{"formula": "magnesium selenide (MgSe)", "sg": "No. 194", "xc": "HSE06 with spin-orbit coupling where it matters, at 300 K", "density-of-states mass of the electrons in HSE06 [mₑ]": 0.99}
{"formula": "magnesium cadmium zinc telluride (MgCdZn2Te4)", "sg": "No. 121", "case": "carriers: both", "xc": "HSE06 with spin-orbit coupling where it matters, at 300 K", "density-of-states mass of the electrons in HSE06 [mₑ]": 0.14, "density-of-states mass of the holes in HSE06 [mₑ]": 0.60}
{"formula": "SiP", "sg": "P-6c2", "case": "carriers: electrons", "xc": "HSE06 with spin-orbit coupling where it matters, at 300 K", "density-of-states mass of the electrons in HSE06 [mₑ]": 3.15}
{"formula": "TlSbSe2", "sg": "No. 15", "case": "carriers: both", "xc": "HSE06 with spin-orbit coupling where it matters, at 300 K", "density-of-states mass of the electrons in HSE06 [mₑ]": 1.02, "density-of-states mass of the holes in HSE06 [mₑ]": 1.47}
{"formula": "Sr2PdO3", "sg": "Immm", "xc": "HSE06 with spin-orbit coupling where it matters, at 300 K", "density-of-states mass of the electrons in HSE06 [mₑ]": 2.11}
{"formula": "PbZnF6", "sg": "R-3", "xc": "HSE06 hybrid DFT", "density-of-states mass of the electrons in HSE06 [mₑ]": 0.65, "complexity factor of the electrons in HSE06": 1, "electron mass in HSE06, in the lightest direction [mₑ]": 0.60, "electron mass in HSE06, in the heaviest direction [mₑ]": 0.70, "assured complexity factor of the electrons in HSE06": 1, "assured density-of-states mass of the electrons in HSE06 [mₑ]": 0.65}
{"formula": "Hg2SnSiP4", "sg": "No. 82", "xc": "HSE06 with spin-orbit coupling where it matters, at 300 K", "density-of-states mass of the electrons in HSE06 [mₑ]": 0.09}
{"formula": "ZnGa3ON3", "sg": "No. 160", "xc": "HSE06 with spin-orbit coupling where it matters, at 300 K", "density-of-states mass of the electrons in HSE06 [mₑ]": 0.21}
{"formula": "silver zinc aluminum selenide (AgZn2AlSe4)", "sg": "No. 121", "xc": "HSE06 with spin-orbit coupling where it matters, at 300 K", "density-of-states mass of the electrons in HSE06 [mₑ]": 0.15}
{"formula": "scandium indium selenide (ScInSe2)", "sg": "No. 166", "case": "carriers: both", "xc": "HSE06 with spin-orbit coupling where it matters, at 300 K", "density-of-states mass of the electrons in HSE06 [mₑ]": 1.92, "density-of-states mass of the holes in HSE06 [mₑ]": 0.24}
{"formula": "PbLa10S16", "sg": "P-4", "case": "carriers: electrons", "xc": "HSE06 with spin-orbit coupling where it matters, at 300 K", "density-of-states mass of the electrons in HSE06 [mₑ]": 0.77}
{"formula": "Ag2Nb3S5F", "sg": "No. 185", "case": "carriers: both", "xc": "HSE06 with spin-orbit coupling where it matters, at 300 K", "density-of-states mass of the electrons in HSE06 [mₑ]": 0.91, "density-of-states mass of the holes in HSE06 [mₑ]": 0.98}
{"formula": "γ-GeTe", "case": "carriers: electrons", "xc": "HSE06 with spin-orbit coupling where it matters, at 300 K", "density-of-states mass of the electrons in HSE06 [mₑ]": 0.53}
{"formula": "InSiPS", "sg": "Pmn21", "xc": "HSE06 with spin-orbit coupling where it matters, at 300 K", "density-of-states mass of the electrons in HSE06 [mₑ]": 0.73}
{"formula": "Be2SnSiP4", "sg": "No. 115", "xc": "HSE06 with spin-orbit coupling where it matters, at 300 K", "density-of-states mass of the electrons in HSE06 [mₑ]": 0.33}
{"formula": "ScAsSe2S", "sg": "No. 11", "xc": "HSE06 with spin-orbit coupling where it matters, at 300 K", "density-of-states mass of the electrons in HSE06 [mₑ]": 1.23}
{"formula": "ZnGaPS", "sg": "No. 160", "xc": "HSE06 with spin-orbit coupling where it matters, at 300 K", "density-of-states mass of the electrons in HSE06 [mₑ]": 2.25}
{"formula": "Pt3As2Se9", "sg": "P31m", "case": "carriers: electrons", "xc": "HSE06 with spin-orbit coupling where it matters, at 300 K", "density-of-states mass of the electrons in HSE06 [mₑ]": 3.55}
{"formula": "Sb2O3", "sg": "No. 227", "xc": "HSE06 with spin-orbit coupling where it matters, at 300 K", "density-of-states mass of the electrons in HSE06 [mₑ]": 0.95}
{"formula": "thorium zirconium selenide (ThZrSe6)", "sg": "No. 6", "case": "carriers: electrons", "xc": "HSE06 with spin-orbit coupling where it matters, at 300 K", "density-of-states mass of the electrons in HSE06 [mₑ]": 0.92}
{"formula": "Be4SiAs2Se3", "sg": "No. 119", "xc": "HSE06 with spin-orbit coupling where it matters, at 300 K", "density-of-states mass of the electrons in HSE06 [mₑ]": 0.54}
{"formula": "MnSiB", "sg": "No. 107", "xc": "HSE06 with spin-orbit coupling where it matters, at 300 K", "density-of-states mass of the electrons in HSE06 [mₑ]": 1.25}
{"formula": "HfSeS", "sg": "No. 156", "xc": "HSE06 with spin-orbit coupling where it matters, at 300 K", "density-of-states mass of the electrons in HSE06 [mₑ]": 2.15}
{"formula": "ZnSnO2", "sg": "Pmn21", "xc": "HSE06 with spin-orbit coupling where it matters, at 300 K", "density-of-states mass of the electrons in HSE06 [mₑ]": 1.00}
{"formula": "Zn2SiO4", "sg": "No. 122", "xc": "HSE06 hybrid DFT", "density-of-states mass of the electrons in HSE06 [mₑ]": 0.37, "complexity factor of the electrons in HSE06": 1, "electron mass in HSE06, in the lightest direction [mₑ]": 0.36, "electron mass in HSE06, in the heaviest direction [mₑ]": 0.39, "assured complexity factor of the electrons in HSE06": 1, "assured density-of-states mass of the electrons in HSE06 [mₑ]": 0.37}
{"formula": "Al2Si7C7N2", "sg": "Pmn21", "xc": "HSE06 with spin-orbit coupling where it matters, at 300 K", "density-of-states mass of the electrons in HSE06 [mₑ]": 0.59}
{"formula": "potassium lithium niobium selenide (KLiNb2Se4)", "sg": "No. 164", "xc": "HSE06 with spin-orbit coupling where it matters, at 300 K", "density-of-states mass of the electrons in HSE06 [mₑ]": 2.75}
{"formula": "BaGeF6", "sg": "R-3m", "xc": "HSE06 with spin-orbit coupling where it matters, at 300 K", "density-of-states mass of the electrons in HSE06 [mₑ]": 0.58}
{"formula": "As2Se3", "sg": "No. 62", "case": "carriers: electrons", "xc": "HSE06 with spin-orbit coupling where it matters, at 300 K", "density-of-states mass of the electrons in HSE06 [mₑ]": 1.41}
{"formula": "hafnium tin sulfide (HfSn2S4)", "sg": "No. 12", "xc": "HSE06 with spin-orbit coupling where it matters, at 300 K", "density-of-states mass of the electrons in HSE06 [mₑ]": 1.84}
{"formula": "α-SnSe", "sg": "No. 62", "xc": "HSE06 with spin-orbit coupling where it matters, at 300 K", "density-of-states mass of the electrons in HSE06 [mₑ]": 0.39}
{"formula": "HgGeF6", "sg": "No. 148", "xc": "HSE06 hybrid DFT", "density-of-states mass of the electrons in HSE06 [mₑ]": 0.56, "complexity factor of the electrons in HSE06": 1, "electron mass in HSE06, in the lightest direction [mₑ]": 0.52, "electron mass in HSE06, in the heaviest direction [mₑ]": 0.59, "assured complexity factor of the electrons in HSE06": 1, "assured density-of-states mass of the electrons in HSE06 [mₑ]": 0.56}